{"formula": "low-cristobalite AlPO4", "sg": "C2221", "case": "(110) surface, 10.2 Å film", "xc": "DFT (r2SCAN)", "ionization potential [eV]": 8.46}
{"formula": "LaH2I", "sg": "P-3m1", "case": "sheet, 2 layers", "xc": "PBEsol+D3", "ionization potential [eV]": 5.69}
{"formula": "BeHg₃Te₄", "sg": "I4̄2m, No. 121", "case": "(100) slab, 9.4 Å thick", "xc": "TASK", "ionization potential [eV]": 5.63}
{"formula": "Tl5Cl3Br2", "sg": "C2/m", "case": "(010) surface, 6.6 Å film", "xc": "DFT (LDA)", "ionization potential [eV]": 5.70}
{"formula": "SrCaZnP2", "sg": "Cmc21", "case": "(100) surface, 8.2 Å film", "xc": "DFT (r2SCAN)", "ionization potential [eV]": 3.68}
{"formula": "CsCaSbBr₆", "sg": "P312, No. 149", "case": "(112̄0) slab, 14.7 Å thick", "xc": "optB88-vdW", "ionization potential [eV]": 6.73}
{"formula": "Hf₃TiS₅Se₃", "sg": "Cm, No. 8", "case": "two-dimensional (2D) nanosheet, layer count 2", "xc": "HSEsol", "remark": "doubtful", "ionization potential [eV]": 6.45}
{"formula": "Tl₂GeF₆ (thallium hexafluorogermanate)", "sg": "P3̄m1, No. 164", "case": "(112̄0) slab, 11.6 Å thick", "xc": "HSE12", "ionization potential [eV]": 8.65}